First-principles data

## ordered CaGa$_{0.5}$Al$_{0.5}$ (No. 123)
r²SCAN results
reflectance (450 nm): 60 %
reflectance (550 nm): 53 %
reflectance (633 nm): 65 %
reflectance (650 nm): 64 %

## Zr$_2$As$_5$ (No. 63)
r²SCAN+rVV10 results
reflectance (450 nm): 51 %
reflectance (550 nm): 53 %
reflectance (633 nm): 54 %
reflectance (650 nm): 54 %

## Mg$_3$Sc (No. 123)
r²SCAN results
reflectance (450 nm): 60 %
reflectance (550 nm): 54 %
reflectance (633 nm): 58 %
reflectance (650 nm): 59 %

## AgTlFr$_2$I$_6$ (No. 225)
r²SCAN+rVV10 results
reflectance (450 nm): 13 %
reflectance (550 nm): 11 %
reflectance (633 nm): 9 %
reflectance (650 nm): 9 %

## Rh$_3$Er$_2$Ge (No. 166)
r²SCAN results
reflectance (450 nm): 56 %
reflectance (550 nm): 57 %
reflectance (633 nm): 60 %
reflectance (650 nm): 60 %

## As2Te5 (C2/m)
r²SCAN+rVV10 results
reflectance (450 nm): 60 %
reflectance (550 nm): 54 %
reflectance (633 nm): 51 %
reflectance (650 nm): 51 %

## In$_3$ZnPt$_2$Y$_3$ (No. 189)
r²SCAN results
reflectance (450 nm): 48 %
reflectance (550 nm): 53 %
reflectance (633 nm): 62 %
reflectance (650 nm): 63 %

## Au3Sn2Sb (C2/c)
r²SCAN results
reflectance (450 nm): 53 %
reflectance (550 nm): 61 %
reflectance (633 nm): 65 %
reflectance (650 nm): 66 %

## Al$_2$Cu$_2$Pd$_2$HfMg (No. 115)
r²SCAN results
reflectance (450 nm): 45 %
reflectance (550 nm): 54 %
reflectance (633 nm): 57 %
reflectance (650 nm): 57 %

## Fe6ErGe6 (P6/mmm)
r²SCAN results
reflectance (450 nm): 46 %
reflectance (550 nm): 50 %
reflectance (633 nm): 52 %
reflectance (650 nm): 52 %

## Ti$_6$CO$_2$N$_3$ (No. 12)
r²SCAN results
reflectance (450 nm): 46 %
reflectance (550 nm): 67 %
reflectance (633 nm): 73 %
reflectance (650 nm): 74 %

## HfRhCuGa (F-43m)
r²SCAN results
reflectance (450 nm): 45 %
reflectance (550 nm): 34 %
reflectance (633 nm): 43 %
reflectance (650 nm): 45 %

## Rh2ZnGa (P4/mmm)
r²SCAN results
reflectance (450 nm): 50 %
reflectance (550 nm): 50 %
reflectance (633 nm): 49 %
reflectance (650 nm): 49 %

## Ba2Ni2Cu (Immm)
r²SCAN results
reflectance (450 nm): 50 %
reflectance (550 nm): 50 %
reflectance (633 nm): 52 %
reflectance (650 nm): 52 %

## Y8GeSe3S3 (R-3m)
r²SCAN results
reflectance (450 nm): 27 %
reflectance (550 nm): 34 %
reflectance (633 nm): 41 %
reflectance (650 nm): 45 %

## CuCaAs$_2$ (No. 62)
r²SCAN results
reflectance (450 nm): 40 %
reflectance (550 nm): 33 %
reflectance (633 nm): 31 %
reflectance (650 nm): 31 %

## AuMg$_3$Ba (No. 221)
r²SCAN results
reflectance (450 nm): 53 %
reflectance (550 nm): 52 %
reflectance (633 nm): 53 %
reflectance (650 nm): 53 %

## Mg$_5$Ba (No. 216)
r²SCAN results
reflectance (450 nm): 77 %
reflectance (550 nm): 78 %
reflectance (633 nm): 81 %
reflectance (650 nm): 80 %

## Al$_5$Ni$_4$Nb (No. 123)
r²SCAN results
reflectance (450 nm): 48 %
reflectance (550 nm): 49 %
reflectance (633 nm): 55 %
reflectance (650 nm): 56 %

## Cu$_8$Sc (No. 139)
r²SCAN results
reflectance (450 nm): 48 %
reflectance (550 nm): 52 %
reflectance (633 nm): 66 %
reflectance (650 nm): 69 %

## PdPt2AgB (P4/mmm)
r²SCAN results
reflectance (450 nm): 57 %
reflectance (550 nm): 65 %
reflectance (633 nm): 68 %
reflectance (650 nm): 68 %

## Al$_{10}$Rh$_2$Mg (No. 63)
r²SCAN results
reflectance (450 nm): 66 %
reflectance (550 nm): 66 %
reflectance (633 nm): 64 %
reflectance (650 nm): 63 %

## ZnAg$_2$ (No. 15)
r²SCAN results
reflectance (450 nm): 79 %
reflectance (550 nm): 85 %
reflectance (633 nm): 89 %
reflectance (650 nm): 90 %

## Cu$_4$Sr$_5$ (No. 193)
r²SCAN results
reflectance (450 nm): 43 %
reflectance (550 nm): 56 %
reflectance (633 nm): 70 %
reflectance (650 nm): 70 %

## ZnAuSrBa (No. 38)
r²SCAN results
reflectance (450 nm): 48 %
reflectance (550 nm): 58 %
reflectance (633 nm): 63 %
reflectance (650 nm): 64 %

## B19 Mg$_{0.5}$Cd$_{0.5}$
r²SCAN results
reflectance (450 nm): 84 %
reflectance (550 nm): 87 %
reflectance (633 nm): 84 %
reflectance (650 nm): 83 %

## Sc6RuCu5 (Cmmm)
r²SCAN results
reflectance (450 nm): 40 %
reflectance (550 nm): 42 %
reflectance (633 nm): 42 %
reflectance (650 nm): 42 %

## Heusler Rh2MnGe (Fm-3m)
r²SCAN results
reflectance (450 nm): 43 %
reflectance (550 nm): 45 %
reflectance (633 nm): 46 %
reflectance (650 nm): 47 %

## Mo$_2$WTa$_2$Si$_3$ (No. 72)
r²SCAN results
reflectance (450 nm): 54 %
reflectance (550 nm): 54 %
reflectance (633 nm): 56 %
reflectance (650 nm): 57 %

## Zn$_3$AgSr$_2$ (No. 8)
r²SCAN results
reflectance (450 nm): 63 %
reflectance (550 nm): 62 %
reflectance (633 nm): 63 %
reflectance (650 nm): 63 %

## Co$_2$CeP$_2$ (No. 139)
r²SCAN results
reflectance (450 nm): 45 %
reflectance (550 nm): 56 %
reflectance (633 nm): 55 %
reflectance (650 nm): 54 %

## PtNi (No. 129)
r²SCAN results
reflectance (450 nm): 64 %
reflectance (550 nm): 69 %
reflectance (633 nm): 73 %
reflectance (650 nm): 74 %